Simulation summary

Q: What does PBEsol give for orthorhombic ScPd2Sb in Immm, No. 71?
A: The volume is 17.3 Å³ per atom.

Task: estimate the PBEsol result for triclinic KAlSeS in P-1, No. 2 (P-1 atomic arrangement with 71% mixed pairs).
Answer: volume 27.9 Å³ per atom

Q: What does HSE06 give for cubic Pd7Ge in Fm-3m, No. 225?
A: The volume is 14.8 Å³ per atom.

Task: estimate the GFN1-xTB (tight binding) result for hexagonal germanium carbide in P63/mmc, No. 194 (uniaxial [0001] strain of -2.4%) (remark: doubtful: it relaxed to a cell whose proportions differ from the given one's by over 8%).
Answer: volume 18.7 Å³ per atom